the conversion of aqueous [Zn(H2O)6]²⁺ to [Zn(C6H5O)(H2O)5]⁺ by uptake of C6H5O⁻ and loss of H2O (ligand, in any protonation state: phenolate) was studied in ωB97M-V/SMD//B3LYP-D4 with no outer waters (remark: this method missed its lab check; the method's mean absolute error on like measurements is 8.1 log units), where its common logarithm of the equilibrium binding constant at 25 °C equals 8.2 and its ΔG°_rxn(25 °C) equals -47.1 kJ mol⁻¹.
Within ωB97M-V/SMD//B3LYP-D4 with no outer waters, the binding of Cl⁻ to [NbCl5(H2O)] in water to give [NbCl6]⁻ and H2O (remark: this method missed its lab check; the method's mean absolute error on like measurements is 8.1 log units) is found to have a common logarithm of the equilibrium binding constant at 25 °C of 10.4 and a ΔG°_rxn(25 °C) of -59.3 kJ mol⁻¹.
the aqueous-phase complex formation equilibrium [In(H2O)6]³⁺ + C7H5N2⁻ ⇄ [In(C7H6N2)(OH)(H2O)4]²⁺ + H2O (ligand, in any protonation state: benzimidazole) was studied in PBE0-D3(BJ)/SMD//B3LYP-D4 with 12 explicit outer waters (remark: the same calculation in ωB97M-V/SMD missed its lab check; the method's mean absolute error on like measurements is 2.2 log units), where its common logarithm of the equilibrium binding constant at 25 °C equals 13.9.
Within ωB97M-V/SMD//B3LYP-D4 with 12 explicit outer waters, the aqueous equilibrium [Fe(H2O)6]³⁺ + C2F3O2⁻ ⇌ [Fe(C2F3O2)(H2O)5]²⁺ + H2O (ligand, in any protonation state: trifluoroacetate) (remark: this method missed its lab check; the method's mean absolute error on like measurements is 1.8 log units) is found to have a common logarithm of the equilibrium binding constant at 25 °C of -0.1 and a ΔG°_rxn(25 °C) of 0.4 kJ mol⁻¹.
Within PBE0-D3(BJ)/SMD//B3LYP-D4 with 12 explicit outer waters, [Mg(H2O)6]²⁺ + Cl⁻ = [MgCl(H2O)5]⁺ + H2O in aqueous solution (remark: the same calculation in ωB97M-V/SMD missed its lab check; the method's mean absolute error on like measurements is 2.2 log units) is found to have a common logarithm of the equilibrium binding constant at 25 °C of -2.2.
the aqueous equilibrium [Au(H2O)2]⁺ + SO3²⁻ ⇌ [Au(SO3)(H2O)]⁻ + H2O (ligand, in any protonation state: sulfite) was studied in r²SCAN-D4/SMD//B3LYP-D4 with 12 explicit outer waters (remark: the same calculation in ωB97M-V/SMD missed its lab check; the method's mean absolute error on like measurements is 1.9 log units), where its common logarithm of the equilibrium binding constant at 25 °C equals 19.5.